First-principles data

## α-alumina, Ca replacing Al next to an interstitial H atom, charge-state-specific ground-state geometry
r2SCAN meta-GGA results
remark: the supercell may bias an open shell's anisotropy; not checked against measurements
minimum eigenvalue of the elastic dipole tensor P(q = +1), electron chemical potential at the VBM (positive for a defect that expands the host): 17.1 eV
middle principal elastic dipole moment at charge +1, Fermi level at VBM (sign convention: positive expands the crystal): 23.9 eV
largest principal elastic dipole component, q = +1, Fermi level referenced to and set at the VBM (positive sign for lattice dilation): 27.7 eV

## monoclinic hafnium oxide in P2_1/c, Sc replacing Hf next to an O monovacancy, charge-state-specific ground-state geometry
HSE06 hybrid DFT results
remark: not checked against measurements
minimum eigenvalue of the elastic dipole tensor P(q = +1), electron chemical potential at the VBM (positive for a defect that expands the host): -5.1 eV
middle principal elastic dipole moment at charge +1, Fermi level at VBM (sign convention: positive expands the crystal): -0.2 eV
largest principal elastic dipole component, q = +1, Fermi level referenced to and set at the VBM (positive sign for lattice dilation): 2.3 eV